Relaxed structures from a DFT study of Mg on Al's site at the As core of the 30° Shockley partial in AlAs (F-43m)

They can include metastable forms and reference structures, such as a clean host or a free molecule. Learned potentials proposed many of the starting structures, and made any amorphous part.

The defect in the dipole's cell (Al287As288Mg, charge -1), relaxed in r2SCAN:
576
Lattice="21.4726 -19.6914 0.9582 20.3661 19.6914 -0.876 0 0 16.0645" pbc="T T T"
As 12.512 9.422 -0.377
Al 14.849 10.231 -0.254
Al 28.734 10.248 -0.306
As 17.217 6.145 -0.206
As 24.177 6.121 -0.175
Al 26.488 6.934 -0.23
Al 19.542 6.953 -0.173
As 19.511 9.41 -0.186
As 26.443 9.378 -0.231
Al 21.833 10.223 -0.18
As 14.875 12.694 -0.228
Al 17.208 13.51 -0.152
Al 24.144 13.495 -0.174
Al 24.253 3.669 -0.119
As 21.827 12.682 -0.144
As 17.277 15.969 -0.063
As 24.175 15.956 -0.098
Al 15.241 0.425 0.036
Al 22.065 0.396 0.027
Al 19.611 16.804 -0.04
As 13.002 -0.443 0.123
Al 26.908 -2.859 0.223
Al 12.996 -2.911 0.281
As 29.342 -6.949 0.382
Mg 10.738 -6.389 0.444
As 31.693 -3.596 0.37
Al 31.671 -6.079 0.473
As 10.8 -3.873 0.474
As 8.291 -7.039 0.616
Al 6.114 -2.906 0.713
Al 34.048 -2.818 0.827
As 6.149 -0.426 0.851
Al 3.913 0.443 0.958
As 41.281 -0.423 1.065
Al 38.982 0.41 1.129
As 34.213 -0.375 1.225
As 4.235 2.889 1.208
Al 6.593 3.694 1.274
As 6.652 6.154 1.374
Al 34.546 3.752 1.475
As 34.585 6.198 1.51
As 32.238 3.022 1.635
Al 8.999 6.939 1.554
Al 11.346 10.269 1.609
As 11.439 2.826 1.664
As 13.706 6.143 1.708
Al 29.957 7.023 1.659
As 29.941 9.464 1.672
As 9.586 -0.594 1.756
Al 13.762 3.682 1.782
Al 27.725 3.686 1.829
As 20.704 6.131 1.843
As 27.665 6.144 1.771
Al 23.022 6.946 1.834
Al 16.038 6.956 1.79
As 16.02 9.416 1.767
As 22.985 9.402 1.826
Al 18.349 10.229 1.821
Al 25.301 10.218 1.784
As 25.263 12.673 1.835
As 30.081 -0.427 1.919
As 18.456 2.861 1.89
As 25.421 2.859 1.894
Al 20.774 3.675 1.903
As 18.36 12.689 1.858
Al 20.684 13.508 1.876
Al 23.064 16.8 1.937
As 23.255 -0.421 2.037
Al 11.782 0.406 2.048
Al 25.561 0.403 2.004
As 20.742 15.969 1.961
As 16.305 -0.416 2.099
Al 18.605 0.406 2.053
As 18.761 -16.818 2.208
Al 21.075 -15.986 2.17
As 21.144 -13.526 2.246
Al 21.139 -6.149 2.249
As 21.081 -3.692 2.179
Al 16.431 -2.878 2.209
Al 23.396 -2.875 2.182
Al 16.525 -12.686 2.307
Al 23.466 -12.706 2.255
As 16.529 -10.232 2.329
As 23.492 -10.245 2.281
Al 18.841 -9.42 2.285
Al 25.818 -9.429 2.325
As 18.826 -6.963 2.266
As 25.814 -6.968 2.295
As 14.14 -3.71 2.302
As 28.099 -3.687 2.271
Al 30.422 -2.828 2.306
Al 32.214 0.671 2.302
Al 14.172 -6.178 2.369
Al 28.141 -6.144 2.366
Al 9.584 -3.01 2.369
As 30.495 -10.274 2.468
Al 11.907 -9.431 2.49
As 32.839 -6.944 2.513
As 11.921 -7.022 2.578
Al 7.206 -6.219 2.613
Al 35.183 -6.157 2.728
As 7.265 -3.758 2.669
Al 7.5 0.424 2.734
As 35.241 -3.697 2.816
Al 37.596 -2.886 2.911
As 2.844 -0.424 2.976
Al 0.554 0.418 3.034
As 37.82 -0.432 3.114
Al 35.519 0.373 3.214
As 7.814 2.835 3.268
As 35.666 2.854 3.443
Al 33.439 6.985 3.548
Al 10.186 3.595 3.605
As 10.18 6.08 3.591
As 12.511 9.419 3.641
Al 31.144 3.827 3.676
As 31.103 6.257 3.663
Al 12.51 6.942 3.694
Al 28.785 10.255 3.694
As 14.941 2.856 3.829
As 28.889 2.86 3.826
As 17.209 6.132 3.812
As 24.192 6.137 3.839
Al 19.536 6.947 3.845
Al 26.505 6.963 3.781
As 19.511 9.407 3.832
As 26.473 9.419 3.781
Al 14.846 10.235 3.764
Al 21.833 10.225 3.838
As 14.866 12.7 3.792
As 21.948 2.858 3.919
Al 17.273 3.673 3.88
Al 24.257 3.68 3.894
As 21.83 12.687 3.878
Al 17.2 13.51 3.868
Al 24.146 13.508 3.851
As 24.22 15.975 3.917
As 26.689 -0.42 4.046
Al 22.093 0.403 4.034
Al 28.993 0.384 3.964
As 17.259 15.97 3.962
Al 19.591 16.802 3.98
As 19.796 -0.419 4.053
Al 15.079 0.404 4.072
As 22.223 -16.811 4.172
Al 17.601 -15.994 4.23
Al 24.553 -15.982 4.181
As 17.612 -3.697 4.212
As 24.576 -3.695 4.213
Al 19.914 -2.875 4.179
Al 26.898 -2.866 4.246
As 12.744 -0.432 4.185
As 17.67 -13.53 4.298
As 24.627 -13.521 4.266
Al 19.983 -12.706 4.262
Al 26.96 -12.704 4.331
As 20.003 -10.244 4.289
As 26.996 -10.239 4.346
Al 22.322 -9.426 4.286
As 15.381 -6.975 4.348
As 22.31 -6.967 4.265
Al 17.676 -6.155 4.284
Al 24.632 -6.152 4.29
Al 12.952 -2.893 4.292
Al 15.375 -9.428 4.354
As 29.346 -6.944 4.398
As 31.707 -3.587 4.381
As 13.079 -10.277 4.452
Al 29.331 -9.421 4.451
Al 10.706 -6.162 4.493
Al 31.675 -6.075 4.487
As 10.64 -3.66 4.495
As 8.393 -6.986 4.607
Al 6.184 -2.903 4.714
Al 34.086 -2.85 4.829
As 6.438 -0.431 4.815
Al 4.099 0.412 4.944
Al 32.284 0.668 4.892
As 41.215 -0.424 5.095
Al 38.92 0.412 5.165
As 4.266 2.871 5.215
As 34.424 -0.444 5.259
Al 6.613 3.681 5.274
As 6.662 6.145 5.379
Al 34.572 3.746 5.48
As 34.601 6.189 5.535
Al 9.003 6.938 5.563
Al 11.345 10.27 5.624
As 11.393 2.788 5.704
As 32.281 2.998 5.655
As 13.692 6.12 5.728
Al 29.953 7.023 5.687
As 29.937 9.464 5.696
Al 13.737 3.652 5.807
Al 27.716 3.691 5.817
As 27.66 6.15 5.784
Al 16.028 6.944 5.805
Al 23.028 6.947 5.847
As 16.015 9.406 5.781
As 22.992 9.404 5.84
Al 18.346 10.223 5.836
Al 25.309 10.216 5.8
As 25.291 12.671 5.84
As 18.462 2.86 5.904
As 25.413 2.861 5.907
Al 20.779 3.676 5.917
As 20.709 6.133 5.858
As 18.359 12.684 5.872
Al 20.682 13.508 5.891
Al 23.068 16.808 5.938
As 30.277 -0.362 5.962
Al 18.619 0.405 6.035
Al 25.529 0.405 6.035
As 20.746 15.97 5.967
As 16.323 -0.425 6.051
As 23.233 -0.423 6.066
As 18.746 -16.818 6.225
Al 21.064 -15.986 6.187
As 21.08 -3.692 6.203
Al 16.435 -2.884 6.206
Al 23.394 -2.876 6.202
As 21.141 -13.525 6.262
Al 16.536 -12.689 6.324
Al 23.462 -12.699 6.272
As 23.495 -10.238 6.297
Al 18.849 -9.422 6.305
Al 25.822 -9.421 6.343
As 18.837 -6.965 6.294
As 25.824 -6.958 6.311
Al 14.186 -6.18 6.344
Al 21.147 -6.149 6.272
As 14.139 -3.719 6.281
As 28.124 -3.665 6.284
Al 30.452 -2.792 6.319
Al 11.655 0.384 6.268
As 16.539 -10.236 6.353
Al 11.901 -9.456 6.446
Al 28.153 -6.129 6.381
As 30.496 -10.275 6.482
As 11.883 -7.011 6.457
As 32.835 -6.943 6.53
Al 7.239 -6.221 6.639
Al 9.542 -3.018 6.626
As 7.232 -3.771 6.723
Al 35.178 -6.156 6.755
As 35.227 -3.696 6.858
Al 37.58 -2.88 6.939
As 2.873 -0.414 6.92
Al 0.575 0.419 7.002
Al 7.37 0.437 6.958
As 37.772 -0.423 7.174
As 9.54 -0.609 7.256
Al 35.47 0.428 7.304
As 7.779 2.86 7.304
As 35.669 2.882 7.474
Al 10.165 3.608 7.636
As 10.172 6.089 7.609
Al 33.431 7.001 7.554
Al 31.124 3.764 7.667
As 31.114 6.213 7.67
Al 12.506 6.944 7.709
As 12.51 9.42 7.655
Al 28.775 10.24 7.722
As 14.964 2.857 7.842
As 28.856 2.887 7.831
As 17.216 6.141 7.827
Al 26.502 6.951 7.802
As 19.513 9.409 7.847
As 26.467 9.406 7.8
Al 14.848 10.23 7.779
As 14.872 12.693 7.805
Al 29.03 0.438 7.914
As 21.946 2.856 7.938
Al 17.284 3.685 7.892
Al 24.258 3.677 7.913
As 24.188 6.134 7.857
Al 19.542 6.952 7.86
Al 21.835 10.224 7.852
As 21.832 12.683 7.889
Al 17.204 13.51 7.881
Al 24.151 13.498 7.859
As 24.172 15.958 7.935
As 26.728 -0.409 8.032
As 17.275 15.969 7.97
Al 19.609 16.806 7.993
As 19.758 -0.417 8.077
Al 15.235 0.411 8.068
Al 22.067 0.4 8.059
As 22.229 -16.811 8.179
Al 24.56 -15.984 8.185
As 17.591 -3.692 8.23
As 24.587 -3.688 8.226
Al 19.9 -2.873 8.196
As 12.991 -0.465 8.156
Al 17.61 -15.991 8.255
As 17.676 -13.529 8.318
As 24.63 -13.524 8.274
Al 19.988 -12.705 8.281
Al 26.965 -12.715 8.341
As 20.012 -10.245 8.306
Al 22.329 -9.425 8.304
As 22.324 -6.966 8.282
Al 17.656 -6.152 8.293
Al 24.643 -6.147 8.305
Al 13.014 -2.934 8.311
Al 26.91 -2.858 8.255
As 26.997 -10.247 8.361
Al 15.368 -9.427 8.367
As 15.346 -6.969 8.356
As 29.342 -6.949 8.415
As 31.692 -3.596 8.402
As 13.055 -10.238 8.456
Al 29.33 -9.425 8.466
Al 10.747 -6.314 8.494
Al 31.67 -6.08 8.506
As 10.775 -3.899 8.502
As 8.399 -7.01 8.631
Al 6.108 -2.904 8.745
Al 34.048 -2.819 8.86
As 6.152 -0.428 8.883
Al 3.914 0.443 8.991
As 41.281 -0.422 9.098
Al 38.981 0.41 9.162
As 4.237 2.888 9.24
As 34.212 -0.377 9.259
Al 6.598 3.687 9.306
As 6.653 6.149 9.406
Al 34.549 3.741 9.506
As 34.593 6.185 9.537
Al 8.999 6.938 9.585
Al 11.345 10.268 9.641
As 11.439 2.817 9.696
As 32.238 3.021 9.668
As 13.705 6.139 9.74
Al 29.959 7.015 9.693
As 29.941 9.458 9.714
As 9.597 -0.618 9.79
Al 13.761 3.678 9.815
As 27.665 6.147 9.804
Al 16.037 6.954 9.821
As 16.019 9.414 9.798
Al 25.312 10.22 9.819
As 25.298 12.677 9.85
As 18.457 2.861 9.923
As 25.422 2.861 9.926
Al 20.776 3.677 9.935
Al 27.726 3.687 9.861
As 20.707 6.134 9.875
Al 23.027 6.949 9.866
As 22.993 9.406 9.856
Al 18.348 10.228 9.852
As 18.358 12.688 9.888
Al 20.681 13.509 9.904
As 30.081 -0.428 9.951
Al 25.562 0.405 10.035
As 20.741 15.97 9.993
Al 23.063 16.803 9.971
As 16.303 -0.417 10.132
As 23.257 -0.419 10.069
Al 11.787 0.399 10.087
Al 18.605 0.407 10.085
As 18.761 -16.819 10.242
Al 21.075 -15.987 10.203
As 21.083 -3.69 10.211
Al 16.436 -2.877 10.241
Al 23.398 -2.873 10.214
As 21.145 -13.527 10.28
Al 16.531 -12.693 10.337
Al 23.466 -12.707 10.288
As 23.493 -10.246 10.315
Al 18.849 -9.423 10.315
As 18.84 -6.966 10.291
As 25.815 -6.968 10.329
Al 21.149 -6.148 10.278
As 14.139 -3.71 10.34
As 28.099 -3.687 10.304
Al 30.422 -2.828 10.339
Al 32.214 0.669 10.336
As 16.539 -10.239 10.36
Al 25.819 -9.428 10.358
Al 14.186 -6.173 10.377
Al 28.142 -6.144 10.399
Al 9.571 -3.022 10.438
As 30.495 -10.275 10.5
Al 11.903 -9.453 10.495
As 11.885 -7.007 10.506
As 32.838 -6.944 10.546
Al 7.247 -6.209 10.66
As 7.256 -3.755 10.705
Al 35.182 -6.158 10.761
As 35.241 -3.698 10.849
Al 7.503 0.412 10.771
Al 37.595 -2.886 10.944
As 2.843 -0.422 11.007
As 37.82 -0.431 11.147
Al 0.553 0.419 11.066
Al 35.518 0.373 11.249
As 7.819 2.826 11.3
As 35.666 2.854 11.479
Al 10.189 3.593 11.638
As 10.18 6.079 11.622
Al 33.44 6.982 11.564
Al 31.144 3.828 11.709
As 31.103 6.259 11.698
Al 12.51 6.942 11.725
As 12.511 9.419 11.672
Al 28.787 10.256 11.744
As 17.21 6.133 11.844
Al 26.506 6.964 11.818
As 26.474 9.42 11.817
Al 14.846 10.235 11.795
As 14.866 12.7 11.823
As 14.942 2.856 11.862
As 28.889 2.86 11.857
Al 17.274 3.674 11.913
Al 24.258 3.681 11.927
As 24.193 6.138 11.872
Al 19.537 6.948 11.876
As 19.512 9.407 11.861
Al 21.834 10.226 11.867
As 21.832 12.687 11.898
Al 17.2 13.511 11.9
Al 24.149 13.508 11.866
As 24.22 15.975 11.947
Al 28.993 0.384 11.996
As 21.949 2.859 11.951
As 17.259 15.971 11.995
Al 19.591 16.803 12.013
As 19.796 -0.418 12.084
As 26.689 -0.42 12.078
Al 15.079 0.405 12.109
Al 22.094 0.404 12.066
As 22.223 -16.81 12.205
Al 24.553 -15.982 12.214
As 17.611 -3.696 12.245
As 24.576 -3.695 12.245
Al 19.914 -2.874 12.211
As 12.745 -0.43 12.224
Al 17.601 -15.994 12.264
As 17.669 -13.53 12.333
As 24.628 -13.521 12.299
Al 19.982 -12.705 12.295
As 20.003 -10.244 12.324
Al 22.321 -9.426 12.319
As 22.31 -6.966 12.299
Al 17.68 -6.154 12.299
Al 24.632 -6.152 12.323
Al 12.955 -2.892 12.34
Al 26.898 -2.866 12.279
Al 26.96 -12.705 12.362
As 26.996 -10.239 12.379
Al 15.378 -9.43 12.378
As 15.387 -6.976 12.353
As 29.346 -6.945 12.431
As 31.707 -3.586 12.414
As 13.083 -10.28 12.458
Al 29.331 -9.421 12.484
Al 10.713 -6.164 12.509
Al 31.675 -6.075 12.52
As 10.645 -3.662 12.54
As 8.399 -6.985 12.656
Al 6.184 -2.904 12.766
Al 34.086 -2.849 12.863
As 6.436 -0.431 12.851
Al 32.284 0.67 12.925
Al 4.098 0.412 12.977
As 41.214 -0.424 13.127
Al 38.919 0.413 13.198
As 4.267 2.871 13.247
As 34.423 -0.443 13.293
Al 6.613 3.68 13.304
As 6.662 6.146 13.409
Al 34.569 3.757 13.512
As 34.593 6.202 13.565
Al 9.004 6.938 13.595
As 11.396 2.795 13.736
As 32.281 3 13.688
Al 29.952 7.036 13.723
As 29.941 9.475 13.742
Al 11.346 10.27 13.656
Al 13.739 3.657 13.84
Al 27.716 3.691 13.849
As 13.694 6.124 13.76
As 27.662 6.149 13.817
Al 16.03 6.946 13.837
As 16.017 9.408 13.812
Al 25.302 10.215 13.836
As 18.463 2.861 13.936
As 25.413 2.86 13.939
Al 20.779 3.676 13.949
As 20.707 6.132 13.89
Al 23.025 6.945 13.88
As 22.986 9.401 13.871
Al 18.347 10.224 13.867
As 18.362 12.685 13.901
As 25.264 12.669 13.857
Al 20.686 13.507 13.918
As 30.277 -0.361 13.994
As 20.747 15.969 13.998
Al 23.07 16.805 13.972
As 16.326 -0.421 14.085
As 23.232 -0.424 14.097
Al 18.621 0.407 14.068
Al 25.529 0.404 14.066
Al 21.063 -15.984 14.22
As 21.077 -3.693 14.234
Al 16.431 -2.881 14.24
Al 23.392 -2.877 14.234
As 18.746 -16.816 14.258
As 21.139 -13.523 14.296
Al 23.461 -12.698 14.305
As 23.493 -10.238 14.33
Al 18.842 -9.418 14.336
As 18.824 -6.961 14.323
As 25.822 -6.958 14.345
Al 21.137 -6.15 14.302
As 14.142 -3.716 14.322
As 28.124 -3.665 14.316
Al 11.653 0.394 14.308
Al 16.53 -12.682 14.356
As 16.531 -10.229 14.386
Al 25.82 -9.421 14.375
As 11.947 -7.034 14.378
Al 14.196 -6.183 14.35
Al 28.151 -6.129 14.414
Al 30.452 -2.791 14.351
As 30.497 -10.275 14.513
Al 11.912 -9.442 14.452
As 32.836 -6.942 14.562
Al 7.213 -6.231 14.697
Al 9.559 -3.007 14.695
Al 35.179 -6.156 14.787
As 7.244 -3.774 14.76
As 35.228 -3.695 14.89
Al 37.58 -2.878 14.971
As 2.871 -0.416 14.952
Al 0.575 0.419 15.034
Al 7.365 0.45 14.994
As 37.77 -0.42 15.207
As 9.533 -0.586 15.287
Al 35.469 0.435 15.337
As 7.776 2.871 15.337
As 35.666 2.891 15.506
As 10.172 6.092 15.641
Al 33.425 7.022 15.588
Al 10.164 3.612 15.668
Al 31.122 3.769 15.699
As 31.112 6.217 15.702
Al 12.506 6.946 15.742
Al 29.029 0.439 15.946
As 14.969 2.869 15.874
As 28.855 2.887 15.863
Al 17.288 3.691 15.924
As 21.942 2.851 15.971
As 19.757 -0.419 16.109
As 26.728 -0.41 16.065
As 22.229 -16.811 16.211
Al 24.56 -15.984 16.217
Al 19.896 -2.875 16.228
Al 17.607 -15.985 16.287
As 24.63 -13.523 16.305
Al 19.983 -12.702 16.313
As 20.005 -10.242 16.339
Al 22.323 -9.424 16.336
As 22.315 -6.965 16.314
Al 17.64 -6.152 16.328
Al 24.636 -6.148 16.337
As 17.589 -3.692 16.263
As 24.585 -3.689 16.258
As 17.67 -13.523 16.351
Al 26.965 -12.715 16.371
As 26.996 -10.247 16.392
Al 15.353 -9.415 16.4
As 15.331 -6.96 16.392
As 13.04 -10.219 16.49
Al 29.33 -9.425 16.498
